RPBE predicts that a Hᵢ center in iron (#229) (ferromagnetic, most stable site, H next to 4 Fe) has a shortest H-Fe distance of 1.67 Å and a distance of H from the nearest ideal Fe site of 1.60 Å.